First-principles data

δ-Pd2Al3 [P-3m1] | DFT (r2SCAN) | flat-surface solar absorptance 42 % | −ε′/ε″ (633 nm) 0.13 | spectral reflectance at 633 nm 55 % | luminous transmittance in daylight (10 nm film) 32 %
orthorhombic AuCaZn [Pnma] | r2SCAN+rVV10 | flat-surface solar absorptance 32 % | −ε′/ε″ (633 nm) 0.22 | spectral reflectance at 633 nm 53 % | luminous transmittance in daylight (10 nm film) 27 % | reflectance contrast between polarisations at 633 nm 7 points
tetragonal AgPPd₅ [P4/mmm] | DFT (r2SCAN) | flat-surface solar absorptance 38 % | −ε′/ε″ (633 nm) 0.26 | spectral reflectance at 633 nm 57 % | luminous transmittance in daylight (10 nm film) 27 % | reflectance contrast between polarisations at 633 nm 10 points | intermediate principal plasma energy normalized to the largest 1
cubic Ir₇Mg [Fm3̄m] | DFT (r2SCAN) | flat-surface solar absorptance 21 % | −ε′/ε″ (633 nm) 0.73 | spectral reflectance at 633 nm 75 % | luminous transmittance in daylight (10 nm film) 12 % | reflectance contrast between polarisations at 633 nm 0 points | intermediate principal plasma energy normalized to the largest 1
orthorhombic BaIn₂Pd [Cmcm] | DFT (r2SCAN) | flat-surface solar absorptance 41 % | −ε′/ε″ (633 nm) 0.22 | spectral reflectance at 633 nm 52 % | luminous transmittance in daylight (10 nm film) 33 % | reflectance contrast between polarisations at 633 nm 14 points | mean interband contribution to Im ε between 800 and 2500 nm 32.0
hexagonal AlNTi₂ [P6₃/mmc] | DFT (r2SCAN) | flat-surface solar absorptance 47 % | −ε′/ε″ (800 nm) 0.01 | spectral reflectance at 800 nm 54 % | luminous transmittance in daylight (10 nm film) 25 % | reflectance contrast between polarisations at 800 nm 4 points | intermediate principal plasma energy normalized to the largest 1
hexagonal NbPbS₂ [P6₃/mmc] | DFT (r2SCAN) | flat-surface solar absorptance 54 % | −ε′/ε″ (633 nm) 0.00 | spectral reflectance at 633 nm 33 %
rhombohedral Cu₂Pd₂SnZn₃ [R3̄m] | r2SCAN+rVV10 | flat-surface solar absorptance 24 % | −ε′/ε″ (800 nm) 5.09
hexagonal BaPdPt₃Rh [P6̄m2] | DFT (r2SCAN) | flat-surface solar absorptance 33 % | −ε′/ε″ (633 nm) 0.39 | spectral reflectance at 633 nm 63 % | luminous transmittance in daylight (10 nm film) 21 % | reflectance contrast between polarisations at 633 nm 8 points | mean interband contribution to Im ε between 800 and 2500 nm 50.5
trigonal HgN₅Si₂Ti₂ [P3m1] | r2SCAN+rVV10 | flat-surface solar absorptance 49 % | −ε′/ε″ (633 nm) 0.40 | spectral reflectance at 633 nm 46 %
trigonal Ge₃Li₂Zn [P3m1] | DFT (r2SCAN) | flat-surface solar absorptance 53 % | −ε′/ε″ (555 nm) 0.00 | spectral reflectance at 555 nm 53 % | luminous transmittance in daylight (10 nm film) 15 % | reflectance contrast between polarisations at 555 nm 17 points | intermediate principal plasma energy normalized to the largest 1
CaZn2 [Imma] | DFT (r2SCAN) | flat-surface solar absorptance 32 % | −ε′/ε″ (555 nm) 0.77 | spectral reflectance at 555 nm 68 % | luminous transmittance in daylight (10 nm film) 26 % | reflectance contrast between polarisations at 555 nm 10 points | intermediate principal plasma energy normalized to the largest 0.93